DFT results

Formula	Symmetry	System	Method	Remark	Calculated smallest direct gap [eV]
C16H22N2O4S	#1	pressure: 2 GPa	r2SCAN+D3(BJ)	-	1.568
LiCuAl2Se2S2	#5	-	r2SCAN+rVV10	-	2.470
FeSbTe	#14	-	HSEsol	-	1.061
Ba2LaNbO6	#12	-	HSE12	-	5.175
LaAuOS	Cmme	-	DFT-HSE06	-	1.711
CaNaAuGeS4	#5	under biaxial strain of -3% in the (010) plane	DFT-PBEsol	-	1.359
In4PAsSb2	#39	pressure: 0.5 GPa	DFT-HSE06	-	0.387
C4H11NO2S	#31	sheared by +1.12% between the [100] and [001] axes	rev-vdW-DF2	-	6.422
Ca2PbCl6	P-31m	+1.5% biaxial strain in the (0001) plane, other dimensions held	SOGGA11-X	-	6.647
PbPtO3	#63	at the lattice parameters of BaPtO3	DFT-PBEsol	doubtful: the gap is so narrow that the bands may be crossed or inverted	0.441
USrO4	#166	-	DFT-PBEsol	-	2.327
BaLaO6I	#149	-	DFT-HSE06	-	3.783